Calculated properties

hafnium ruthenium palladium phosphide Hf₂RuPdP₂ [Ama2] by r2SCAN meta-GGA => formation energy per atom -0.87 eV atom⁻¹
ordered Mg₁.₅Hg₀.₅Ag [P4/mmm] by DFT-LDA (remark: doubtful: it includes the strain energy of another functional's geometry) => formation energy per atom -0.28 eV atom⁻¹
MnAu₆Li intermetallic [C2/m] by r2SCAN meta-GGA (remark: doubtful: it includes the strain energy of another functional's geometry) => formation energy per atom -0.29 eV atom⁻¹
barium gold hafnium sulfide BaAu₂HfS₄ [I222] by MS0 (remark: doubtful: it includes the strain energy of another functional's geometry) => formation energy per atom -1.20 eV atom⁻¹
B₅PAs₂Sb₂ [I4̄m2] by HSE06 hybrid DFT (remark: doubtful: it includes the strain energy of another functional's geometry) => formation energy per atom 0.07 eV atom⁻¹
Nb₆WPd intermetallic [I4/mmm] by SevenNet-0 (machine-learned potential) => formation energy per atom -0.10 eV atom⁻¹
TiPt3Cu2 [Cmmm] by PET-OMAD-S (machine-learned potential) => formation energy per atom -0.60 eV atom⁻¹
K₂CN₂ (potassium cyanamide) [C2/m] by optB88-vdW => formation energy per atom -0.67 eV atom⁻¹
titanium tin platinum selenide TiSn₂Pt₂Se₁₀ [P3m1] by rev-vdW-DF2 => formation energy per atom -0.50 eV atom⁻¹
AsSb [C2/m] by r2SCAN+rVV10 => formation energy per atom 0.01 eV atom⁻¹
Mn3Fe3Co2Pt2 [P4mm] by DFT (PBEsol) => formation energy per atom -0.01 eV atom⁻¹
sodium lanthanum zirconium oxide NaLaZr₂O₆ [R3] by r2SCAN-L => formation energy per atom -3.38 eV atom⁻¹
SrEu3Mg4 [P4/mmm] by HSE06 hybrid DFT => formation energy per atom -0.07 eV atom⁻¹
In2NP [Cm] by r2SCAN meta-GGA => formation energy per atom -0.14 eV atom⁻¹
Ag2InSbSe4 [Cccm] by SevenNet-0 (machine-learned potential) => formation energy per atom -0.26 eV atom⁻¹
mercury zinc telluride Hg₂ZnTe₃ [Immm] by DFT-LDA (remark: doubtful: it includes the strain energy of another functional's geometry) => formation energy per atom -0.09 eV atom⁻¹
MoNi₈ intermetallic [I4/mmm] by r2SCAN meta-GGA (remark: doubtful: it includes the strain energy of another functional's geometry) => formation energy per atom 0.00 eV atom⁻¹
ZnSnSi₂O₆ [R3̄] by r2SCAN+rVV10 => formation energy per atom -2.34 eV atom⁻¹
lead tin sulfide Pb₄SnS₅ [R3̄m] by r2SCAN+rVV10 (remark: doubtful: it includes the strain energy of another functional's geometry) => formation energy per atom -0.69 eV atom⁻¹
Ag₂Al₂STe₃ [Pc], ordered P1 structure with 42% unlike-atom pairs by PET-OMat-S (machine-learned potential) => formation energy per atom -0.44 eV atom⁻¹
Ti4InN2S [P-6m2] by r2SCAN meta-GGA => formation energy per atom -1.50 eV atom⁻¹
HfTi3C3Si [R3m] by r2SCAN+SOC (remark: doubtful: it includes the strain energy of another functional's geometry) => formation energy per atom -0.94 eV atom⁻¹
MnFeCo₂Ni₄ intermetallic [Pmm2] by SevenNet-0 (machine-learned potential) => formation energy per atom -0.01 eV atom⁻¹
RuAgCo [P3m1] by DFT-LDA (remark: doubtful: it includes the strain energy of another functional's geometry) => formation energy per atom 0.35 eV atom⁻¹